polar orthorhombic (Pca21) Hf0.5Zr0.5O2 with Ba on 6.25% of the cation sites and W on 6.25% of the cation sites (stress-free, one quasi-random Hf14Zr14Ba2W2O64 cell, lowest unconstrained path found for polarization reversal in 32 formula units) was studied in r2SCAN+rVV10, where its average volume per cation in the transition-state structure equals 34.83 Å^3 and its calculated band gap (at the transition state) equals 2.99 eV.

Within r2SCAN+rVV10, ZnS (wurtzite), Mg content 25% of cation sites (σ = 0, Zn36Mg12S48 SQS (one configuration), homogeneous P reversal, wurtzite → h-BN-like → inverted wurtzite) is found to have an average volume per cation in the transition-state structure of 39.55 Å^3, a c/a ratio at the saddle point of 1.398 and a calculated band gap (at the transition state) of 2.07 eV.

Within r2SCAN+rVV10, layered hexagonal (held flat) AlN with Be on 16.7% of the cation sites and Ti on 16.7% of the cation sites (stress-free, one quasi-random Al32Be8Ti8N48 cell) is found to have a cell volume per cation of 19.36 Å^3 and a c/a lattice parameter ratio of 1.290.

Within r2SCAN+rVV10, ZnO (wurtzite), Be content 8.33% of cation sites ((0001) thin film, -3% epitaxial strain, one Zn44Be4O48 SQS supercell, lowest unconstrained path found for ferroelectric switching of 48 f.u.) is found to have an average volume per cation in the transition-state structure of 22.23 Å^3, a c/a ratio at the saddle point of 1.752 and a calculated band gap (at the transition state) of 1.40 eV.

rock salt GaN with Mg on 16.7% of the cation sites and Ge on 16.7% of the cation sites (stress-free, one quasi-random Ga32Mg8Ge8N48 cell) was studied in r2SCAN+rVV10, where its cell volume per cation equals 18.76 Å^3.

Zn/Mo co-substituted Pca2₁ ZrO2 (Zn on 6.25% of cation sites, Mo on 6.25% of cation sites) (stress-free boundary conditions, one quasirandom Zr28Zn2Mo2O64 simulation cell, whole-cell polarization switching that swaps polar and spacer layers) was studied in r2SCAN+rVV10, where its average volume per cation in the transition-state structure equals 34.06 Å^3 and its calculated band gap (at the transition state) equals 2.15 eV.

tetragonal (P42/nmc) Hf0.5Zr0.5O2 with Al on 3.12% of the cation sites and H on 1.56% of the anion sites (stress-free, one quasi-random Zr16Hf15AlO63H cell) was studied in r2SCAN+rVV10, where its cell volume per cation equals 33.10 Å^3.

Within r2SCAN+rVV10, La/Ta co-substituted Pca2₁ Hf0.5Zr0.5O2 (La on 6.25% of cation sites, Ta on 6.25% of cation sites) ((001) film with εxx = εyy = +2% in the film plane, one Hf14Zr14La2Ta2O64 SQS supercell, homogeneous reversal via space group Pbcm, O atoms traversing the cation planes) is found to have an average volume per cation in the transition-state structure of 33.98 Å^3 and a calculated band gap (at the transition state) of 3.87 eV.

polar orthorhombic (Pca21) ZrO2 with Eu on 6.25% of the cation sites and compensating vacancies on 1.56% of the O sites (stress-free, one quasi-random Zr30Eu2O63 cell, uniform polarization reversal with the polar and spacer layers swapping roles) was studied in r2SCAN+rVV10 (remark: 4f levels left out), where its average volume per cation in the transition-state structure equals 34.37 Å^3 and its calculated band gap (at the transition state) equals 4.36 eV.

Within r2SCAN+rVV10, Al/Ta co-substituted Pca2₁ HfO2 (Al on 6.25% of cation sites, Ta on 6.25% of cation sites) ((001) thin film, -2% epitaxial strain, one Hf28Al2Ta2O64 SQS supercell, lowest unconstrained path found for ferroelectric switching of 32 f.u.) is found to have an average volume per cation in the transition-state structure of 31.96 Å^3 and a calculated band gap (at the transition state) of 4.19 eV.

AlN (wurtzite), Y content 33.3% of cation sites ((0001) thin film, +1% epitaxial strain, one Al32Y16N48 SQS supercell, lowest unconstrained path found for ferroelectric switching of 48 f.u.) was studied in r2SCAN+rVV10, where its average volume per cation in the transition-state structure equals 25.85 Å^3, its c/a ratio at the saddle point equals 1.547 and its calculated band gap (at the transition state) equals 2.99 eV.

Within r2SCAN+rVV10, oxygen-deficient ferroelectric o-phase ZrO2 (Pca2_1), uncompensated, O-site vacancy fraction 3.12% ((111) film strained +2% biaxially, Zr32O62 model cell, uniform switching in which each polar layer turns spacer and each spacer turns polar) is found to have an average volume per cation in the transition-state structure of 34.39 Å^3 and a calculated band gap (at the transition state) of 1.33 eV.

ZnO (wurtzite), Co content 4.17% of cation sites (cell relaxed to zero stress, single Zn46Co2O48 SQS, lowest-energy polarization inversion path found with no imposed uniformity, 48 f.u.) was studied in r2SCAN+rVV10, where its average volume per cation in the transition-state structure equals 23.89 Å^3 and its c/a ratio at the saddle point equals 1.602.

Within r2SCAN+rVV10, the polar Pca2₁ phase of Hf0.5Zr0.5O2 with 3.12 cat.% Y and F on 1.56% of anion sites (σ = 0, Zr16Hf15YO63F SQS (one configuration), homogeneous P reversal through P4_2/nmc) is found to have an average volume per cation in the transition-state structure of 33.74 Å^3 and a calculated band gap (at the transition state) of 4.82 eV.

Gd-doped polar orthorhombic HfO2 (Pca2₁) with Gd on 12.5% of cation sites and charge-compensating vacancies on 3.12% of O sites (epitaxial constraint: polar phase (111), biaxial strain -2%, orientation of lowest energy for this phase, 1 SQS, Hf28Gd4O62) was studied in r2SCAN+rVV10, where its cell volume per cation equals 33.45 Å^3 and its in-plane film stress, averaged over the two in-plane directions (tensile > 0) equals -6.0 GPa.

Within r2SCAN+rVV10, polar orthorhombic (Pca21) ZrO2 with Ca on 6.25% of the cation sites and compensating vacancies on 3.12% of the O sites ((001) film at 0% biaxial strain, one quasi-random Zr30Ca2O62 cell, uniform polarization reversal with oxygen crossing the cation planes, through Pbcm) (remark: the polar phase is strongly distorted) is found to have an average volume per cation in the transition-state structure of 33.51 Å^3 and a calculated band gap (at the transition state) of 3.72 eV.